First-principles data

Calculations on Si: the Si(001) surface with 3 O added, structure 6262d9 with DFT (r2SCAN) yield an energy difference ΔE with respect to the starting configuration of -5.18 eV.

With PBEsol, we obtain for HfO2: polar orthorhombic HfO2 with 1 N, 1 Y and 1 H added, and 1 Hf and 1 O removed, in charge state −1, structure e8d128 an energy difference ΔE with respect to the starting configuration of -0.44 eV.

Calculations on 4H-SiC with 3 H added and 1 Si removed (q = +1, structure 462057) with PBEsol yield an energy difference ΔE with respect to the starting configuration of -2.37 eV.